Q: What does r2SCAN+rVV10 give for AlCl3 on Si(100)-(2×1) with each dimer atom capped by a single F (coverage 0.85 per nm², reacted: split into AlFCl2 (with F from the surface, on F) and Cl (on Si), 1 Al-Cl bond opened) (remark: not checked against measurements; counts from the monomer, though the vapour can be largely dimers; other products may be lower)?
A: The reactive adsorption energy relative to the gas-phase molecule (negative = exothermic) is -1.26 eV.

Task: estimate the RPBE-D3//r2SCAN+rVV10 result for AlMe3 adsorbed on α-cristobalite SiO2(101) with 4.9 OCH3 per nm² (coverage 0.61 per nm², reacted: split into AlC2H6 (on O) and C2H6 (with CH3 from the surface, unbound), 1 Al-C bond opened) (remark: not checked against measurements; counts from the monomer, though the vapour can be largely dimers; other products may be lower).
Answer: reactive adsorption energy relative to the gas-phase molecule (negative = exothermic) -2.98 eV